We ran MACE-MPA-0 (machine-learned potential) on rhombohedral CaSb$_{2}$SnO$_{6}$ (space group R3) and found that its mean atomic volume is 16.9 Å^3/atom.
When trigonal Pd$_{9}$Al$_{2}$Cd (space group P$\bar{3}$m1) is calculated with r2SCAN+rVV10, the mean atomic volume is 14.8 Å^3/atom.